Formula & System & Functional & Result \\
\hline
initial complex formed between Ta(CH3O)2Cl3 and CH3OH in the gas phase before protolytic cleavage to Ta(CH3O)3Cl2 and HCl & S = 0 & ωB97X-D3(BJ) & Ta-Cl distance (bond that the reaction breaks) 2.41 Å; Ta-Cl Mayer bond order (bond that the reaction breaks) 0.90; H-O distance (bond that the reaction breaks) 0.97 Å; H-O Mayer bond order (bond that the reaction breaks) 0.92; Ta-O distance (bond that the reaction forms) 2.29 Å; Ta-O Mayer bond order (bond that the reaction forms) 0.36 \\
post-reactive complex in the gas-phase reaction of TaH3Cl2 with H2 to give TaH4Cl and HCl & S = 0 & ωB97X-D3(BJ) & Ta-Cl distance (bond that the reaction breaks) 2.65 Å; Ta-Cl Mayer bond order (bond that the reaction breaks) 0.36; H-H distance (bond that the reaction breaks) 2.67 Å; H-H Mayer bond order (bond that the reaction breaks) 0.00; Ta-H distance (bond that the reaction forms) 1.77 Å; Ta-H Mayer bond order (bond that the reaction forms) 0.97 \\
the transition state of the gas-phase ligand exchange TaH(CH3)3Cl + SiH4 → TaH2(CH3)3 + SiH3Cl & singlet path & ωB97X-D3(BJ) & Ta-Cl distance (breaking bond) 2.59 Å; Ta-Cl Mayer bond order (breaking bond) 0.45; Si-H distance (breaking bond) 1.76 Å; Si-H Mayer bond order (breaking bond) 0.36; Ta-H distance (forming bond) 1.83 Å; Ta-H Mayer bond order (forming bond) 0.55 \\
precursor complex in the gas-phase ligand metathesis of TaH3Cl2 with AlH3 giving TaH4Cl and AlH2Cl & S = 0 & ωB97X-D3(BJ) & Ta-Cl distance (bond that the reaction breaks) 2.28 Å; Ta-Cl Mayer bond order (bond that the reaction breaks) 1.18; Al-H distance (bond that the reaction breaks) 1.72 Å; Al-H Mayer bond order (bond that the reaction breaks) 0.40; Ta-H distance (bond that the reaction forms) 1.87 Å; Ta-H Mayer bond order (bond that the reaction forms) 0.54 \\